| Formula | Symmetry | System | Method | Remark | Result |
|---|---|---|---|---|---|
| monoclinic HfO₂ | - | H-C pair (Hᵢ–C_O), O site in a shell of 3 Hf, mean radius 2.08 Å, charge states +3 and +2 with net moments of 0 μB and 1 μB respectively, the +2 state being metastable | DD-r2SCAN | it has rearranged away from the named sites; one charge is never the lowest (negative U); the host also self-traps holes; such values missed their lab check | emission width at 0 K (hole capture at charge +2) 0.52 eV |
| wurtzite GaN | - | substitutional Sb impurity at the N site, N↑ − N↓ equivalent to 1 μB at q = +1 and 0 μB at q = 0 | HISS | such values missed their lab check | emission width at 0 K (electron capture at charge +1) 0.42 eV; emission width at 0 K (hole capture at charge 0) 0.39 eV |
| β-Si3N4 | P63/m | Si on N's site next to a vacancy of N, on the N site with 3 Si neighbours at a mean 1.73 Å and the N site with 3 Si neighbours at a mean 1.74 Å, net spin 1 μB at charge +1 and 0 μB at charge 0, in a metastable form at charge +1 | HSE06 | such values missed their lab check | emission width at 0 K (electron capture at charge +1) 0.59 eV |
| diamond cubic Si | - | Sn-Pt pair (Sn_Si–Pt_Si), N↑ − N↓ equivalent to 0 μB at q = 0 and 1 μB at q = -1 | DD-r2SCAN | the spin is unsure; such values missed their lab check | emission width at 0 K (hole capture at charge -1) 0.11 eV |
| 4H-SiC | - | W in an interstitial position, N↑ − N↓ equivalent to 0 μB at q = +4 and 1 μB at q = +3 | HSE06 | an unsure charge correction; such values missed their lab check | emission width at 0 K (electron capture at charge +4) 0.37 eV |